Simulation summary

Crystal, Case, Theory, Remark, Thermochemical threshold at 0 K [eV]
the gas-phase ion-pair formation e⁻ + TeCl3 → TeCl2⁺ + Cl⁻ + e⁻, -, ωB97M-V//ωB97X-D3(BJ), not checked against measurements, 6.77
ion-pair production in the gas phase (e + GaFBr2 → GaBr2⁺ + F⁻ + e), -, r2SCAN-D4//ωB97X-D3(BJ), not checked against measurements, 9.70
gas-phase dissociative ionization e⁻ + SnCl3(dmae) → SnCl2(dmae)⁺ + Cl + 2 e⁻, dmae: 2-dimethylaminoethoxo, PBE0-D3(BJ)//ωB97X-D3(BJ), not checked against measurements, 10.04
the gas-phase dissociative ionization e⁻ + CoCl2Br → CoClBr + Cl⁺ + 2 e⁻, -, CCSD(T)//ωB97X-D3(BJ), not checked against measurements; a large triples correction, 14.77
the gas-phase dissociative electron attachment e⁻ + FSO3H → OSFO2⁻ + H, parent molecule: fluorosulfonic acid, PBE0-D3(BJ)//ωB97X-D3(BJ), not checked against measurements, -0.54
gas-phase ion-pair formation e⁻ + MgH(vinyl) → Mg(vinyl)⁺ + H⁻ + e⁻, -, CCSD(T)//ωB97X-D3(BJ), not checked against measurements, 8.95
gas-phase dissociative ionization e⁻ + SeMe(CF3) → SeMe⁺ + CF3 + 2 e⁻, -, CCSD(T)//ωB97X-D3(BJ), not checked against measurements, 11.63
gas-phase dissociative ionization e⁻ + HfCl2(OtBu) → HfCl(OtBu)⁺ + Cl + 2 e⁻, -, ωB97M-V//ωB97X-D3(BJ), not checked against measurements, 11.81
gas-phase dissociative ionization e⁻ + PH(iPr) → PH⁺ + iPr + 2 e⁻, -, r2SCAN-D4//ωB97X-D3(BJ), not checked against measurements, 12.84
dissociative electron attachment to gas-phase TaO(OH)3 yielding Ta(OH)3⁻ + O, -, PBE0-D3(BJ)//ωB97X-D3(BJ), not checked against measurements, 7.99
dissociative ionization of gaseous YBr2(NH2) into YBr(NH2) + Br⁺ + 2 e⁻ by electron impact, -, r2SCAN-D4//ωB97X-D3(BJ), not checked against measurements, 16.62
gas-phase ion-pair formation e⁻ + BMe(NEtMe) → BMe⁺ + NEtMe⁻ + e⁻, -, PBE0-D3(BJ)//ωB97X-D3(BJ), not checked against measurements, 12.34